With r²SCAN+rVV10, we obtain for Ag<sub>2</sub>Na<sub>2</sub>PuTe<sub>4</sub> [C2/m] a plasma frequency of 1.68 eV, an RMS Fermi velocity of 3.20 ×10⁵ m/s, a ρ<sub>0λ</sub> product of 61.3 ×10⁻¹⁶ Ω m², a smallest intraband plasma frequency of 0.22 eV, a highest plasma frequency ω<sub>p</sub> in any direction of 2.85 eV and a resistivity scaling figure of merit ρλ for the best axis of 21.7 ×10⁻¹⁶ Ω m². Calculations on Ti2Ni2Rh [P4/mbm] with r²SCAN yield a plasma frequency of 3.60 eV, an RMS Fermi velocity of 2.59 ×10⁵ m/s, a ρ<sub>0λ</sub> product of 10.8 ×10⁻¹⁶ Ω m², a smallest intraband plasma frequency of 3.50 eV, a highest plasma frequency ω<sub>p</sub> in any direction of 3.79 eV and a resistivity scaling figure of merit ρλ for the best axis of 10.5 ×10⁻¹⁶ Ω m². With r²SCAN, we obtain for In<sub>12</sub>PdSc<sub>4</sub> [Im-3m] a plasma frequency of 2.92 eV, an RMS Fermi velocity of 4.80 ×10⁵ m/s and a ρ<sub>0λ</sub> product of 31.3 ×10⁻¹⁶ Ω m². With r²SCAN, we obtain for Nb<sub>12</sub>Sn<sub>3</sub>Ta [Pmmm] a plasma frequency of 2.63 eV, an RMS Fermi velocity of 2.15 ×10⁵ m/s, a ρ<sub>0λ</sub> product of 17.1 ×10⁻¹⁶ Ω m², a smallest intraband plasma frequency of 2.38 eV, a highest plasma frequency ω<sub>p</sub> in any direction of 2.82 eV and a resistivity scaling figure of merit ρλ for the best axis of 14.8 ×10⁻¹⁶ Ω m². Calculations on SnZr [Pnma] with r²SCAN yield a plasma frequency of 2.05 eV, an RMS Fermi velocity of 4.37 ×10⁵ m/s, a ρ<sub>0λ</sub> product of 53.2 ×10⁻¹⁶ Ω m², a smallest intraband plasma frequency of 1.97 eV, a highest plasma frequency ω<sub>p</sub> in any direction of 2.09 eV and a resistivity scaling figure of merit ρλ for the best axis of 50.2 ×10⁻¹⁶ Ω m². Calculations on GaIn<sub>5</sub>Pd<sub>6</sub> [Cmmm] with r²SCAN yield a plasma frequency of 6.29 eV, an RMS Fermi velocity of 9.63 ×10⁵ m/s, a ρ<sub>0λ</sub> product of 12.3 ×10⁻¹⁶ Ω m², a smallest intraband plasma frequency of 5.76 eV, a highest plasma frequency ω<sub>p</sub> in any direction of 6.73 eV and a resistivity scaling figure of merit ρλ for the best axis of 10.9 ×10⁻¹⁶ Ω m². Calculations on Ga<sub>3</sub>Ir<sub>4</sub>La<sub>2</sub>Mn [P-4m2] with r²SCAN yield a plasma frequency of 2.51 eV, an RMS Fermi velocity of 3.75 ×10⁵ m/s, a ρ<sub>0λ</sub> product of 31.0 ×10⁻¹⁶ Ω m², a smallest intraband plasma frequency of 2.32 eV, a highest plasma frequency ω<sub>p</sub> in any direction of 2.60 eV and a resistivity scaling figure of merit ρλ for the best axis of 29.8 ×10⁻¹⁶ Ω m². With r²SCAN+U, we obtain for Au<sub>2</sub>NiO<sub>6</sub>Zn [C2/c] a plasma frequency of 1.34 eV, an RMS Fermi velocity of 1.39 ×10⁵ m/s, a ρ<sub>0λ</sub> product of 42.4 ×10⁻¹⁶ Ω m², a smallest intraband plasma frequency of 1.09 eV, a highest plasma frequency ω<sub>p</sub> in any direction of 1.60 eV and a resistivity scaling figure of merit ρλ for the best axis of 31.2 ×10⁻¹⁶ Ω m². With r²SCAN, we obtain for YNiSb [P63/mmc] a plasma frequency of 2.79 eV, an RMS Fermi velocity of 3.83 ×10⁵ m/s, a ρ<sub>0λ</sub> product of 27.5 ×10⁻¹⁶ Ω m², a smallest intraband plasma frequency of 2.31 eV, a highest plasma frequency ω<sub>p</sub> in any direction of 3.00 eV and a resistivity scaling figure of merit ρλ for the best axis of 26.3 ×10⁻¹⁶ Ω m². With r²SCAN, we obtain for Ga<sub>2</sub>LaPtZn [Imm2] a plasma frequency of 5.03 eV, an RMS Fermi velocity of 6.65 ×10⁵ m/s, a ρ<sub>0λ</sub> product of 13.4 ×10⁻¹⁶ Ω m², a smallest intraband plasma frequency of 4.47 eV, a highest plasma frequency ω<sub>p</sub> in any direction of 5.34 eV and a resistivity scaling figure of merit ρλ for the best axis of 11.7 ×10⁻¹⁶ Ω m². With r²SCAN+rVV10, we obtain for AgBa<sub>2</sub>Bi<sub>3</sub>Pd<sub>4</sub> [P-4m2] a plasma frequency of 3.70 eV, an RMS Fermi velocity of 5.25 ×10⁵ m/s, a ρ<sub>0λ</sub> product of 20.0 ×10⁻¹⁶ Ω m², a smallest intraband plasma frequency of 2.49 eV, a highest plasma frequency ω<sub>p</sub> in any direction of 4.17 eV and a resistivity scaling figure of merit ρλ for the best axis of 15.8 ×10⁻¹⁶ Ω m². Calculations on NTi<sub>6</sub> [P-31m] with r²SCAN yield a plasma frequency of 2.25 eV, an RMS Fermi velocity of 1.97 ×10⁵ m/s, a ρ<sub>0λ</sub> product of 21.0 ×10⁻¹⁶ Ω m², a smallest intraband plasma frequency of 2.06 eV, a highest plasma frequency ω<sub>p</sub> in any direction of 2.58 eV and a resistivity scaling figure of merit ρλ for the best axis of 15.4 ×10⁻¹⁶ Ω m². Calculations on Cu<sub>2</sub>PtSc<sub>2</sub> [Immm] with r²SCAN yield a plasma frequency of 4.33 eV, an RMS Fermi velocity of 4.73 ×10⁵ m/s, a ρ<sub>0λ</sub> product of 13.5 ×10⁻¹⁶ Ω m², a smallest intraband plasma frequency of 3.78 eV, a highest plasma frequency ω<sub>p</sub> in any direction of 4.95 eV and a resistivity scaling figure of merit ρλ for the best axis of 10.2 ×10⁻¹⁶ Ω m². Calculations on PdSn<sub>2</sub>Ti<sub>8</sub> [C2/m] with r²SCAN yield a plasma frequency of 1.39 eV, an RMS Fermi velocity of 1.23 ×10⁵ m/s, a ρ<sub>0λ</sub> product of 34.9 ×10⁻¹⁶ Ω m², a smallest intraband plasma frequency of 1.24 eV, a highest plasma frequency ω<sub>p</sub> in any direction of 1.59 eV and a resistivity scaling figure of merit ρλ for the best axis of 29.2 ×10⁻¹⁶ Ω m². With r²SCAN, we obtain for Ir<sub>3</sub>RhY<sub>4</sub> [P4/mmm] a plasma frequency of 3.81 eV, an RMS Fermi velocity of 6.10 ×10⁵ m/s, a ρ<sub>0λ</sub> product of 23.4 ×10⁻¹⁶ Ω m², a smallest intraband plasma frequency of 3.62 eV, a highest plasma frequency ω<sub>p</sub> in any direction of 4.17 eV and a resistivity scaling figure of merit ρλ for the best axis of 20.4 ×10⁻¹⁶ Ω m². With r²SCAN, we obtain for AsCuHfSi [P4/nmm] a plasma frequency of 3.56 eV, an RMS Fermi velocity of 7.26 ×10⁵ m/s, a ρ<sub>0λ</sub> product of 29.8 ×10⁻¹⁶ Ω m², a smallest intraband plasma frequency of 1.98 eV, a highest plasma frequency ω<sub>p</sub> in any direction of 4.13 eV and a resistivity scaling figure of merit ρλ for the best axis of 23.2 ×10⁻¹⁶ Ω m².